First-principles data

## VMo2Se2Te4 in No. 156, neutral vacancy on the Se sublattice (site 2 of 2), pure-element reservoirs, 36-atom supercell
rVV10 results
formation energy E_f: 1.47 eV

## CuKS in No. 194, neutral vacancy on the S sublattice, pure-element reservoirs, 24-atom supercell
vdW-DF2 results
remark: doubtful: it includes the strain energy of another functional's geometry
formation energy E_f: 2.93 eV

## In3AuNi2Y3 in No. 157, neutral O interstitial defect, pure-element reservoirs, 27-atom supercell
HSE06 results
remark: doubtful: it includes the strain energy of another functional's geometry
formation energy E_f: -4.00 eV

## Ga2RuHf6 in No. 189, neutral vacancy on the Hf sublattice (14-fold site), pure-element reservoirs, 27-atom supercell
SCAN results
remark: doubtful: it includes the strain energy of another functional's geometry
formation energy E_f: 3.00 eV

## Co3Fe13 in No. 123, neutral vacancy on the Fe sublattice (site 1 of 4), 32-atom simulation cell, Fe-rich chemical potentials
r²SCAN results
formation energy E_f: 2.17 eV

## YAlSi in I41md, neutral Ar interstitial, 30-atom cell, from the pure elements
HSE06 results
remark: doubtful: it includes the strain energy of another functional's geometry
formation energy E_f: 6.42 eV

## Y3Ca5S8 in No. 166, neutral vacancy on the Y sublattice, pure-element reservoirs, 32-atom supercell
MACE-MPA-0 (machine-learned potential) results
formation energy E_f: 1.43 eV

## Y2Sc4InN7 in Imm2, neutral Sc vacancy (site 2 of 4), 28-atom cell, from the pure elements
r²SCAN results
formation energy E_f: 10.02 eV

## ilmenite-type MnNaCl3, neutral vacancy on the Na sublattice, pure-element reservoirs, 30-atom supercell
AM05 results
remark: doubtful: it includes the strain energy of another functional's geometry
formation energy E_f: 3.23 eV

## In7Mg in No. 225, neutral vacancy on the In sublattice (next to 10 In and 2 Mg), 32-atom simulation cell, Mg-rich chemical potentials
GGA-PBEsol results
remark: doubtful
formation energy E_f: 0.27 eV

## Pt5S2Se3Te5 in P3m1, neutral Se-on-Pt antisite (site 2 of 5), 60-atom cell, from the pure elements
HSE06+D3(BJ) results
remark: doubtful: it includes the strain energy of another functional's geometry
formation energy E_f: 1.81 eV

## Y2MnNiO6 in C2/m, neutral Mn-on-Y antisite, 40-atom cell, from the pure elements
r2SCAN+rVV10 results
formation energy E_f: 5.86 eV